Computed values

θ-aluminium oxide (+0.8% biaxial strain in the (001) plane) was studied in CHGNet 0.3.0 (machine-learned potential), where its energy relative to the unstrained cell equals 1.050 meV/atom and its mean in-plane stress, positive in tension equals 2.226 GPa.